DFT results

r2SCAN meta-GGA run on tetragonal AuNi9Ta2 in P4/mmm finished: net spin moment (with spin-orbit coupling) = 0.39 μB per formula unit